rhombohedral Au8Ca3Sb (space group R3m) by r²SCAN → mean net atomic charge of Ca from Bader analysis 1.45 e, mean net atomic charge of Au from Bader analysis -0.51 e, mean net atomic charge of Sb from Bader analysis -0.25 e
CeTeCl (space group Pnma) by HSE → computed band gap 1.41 eV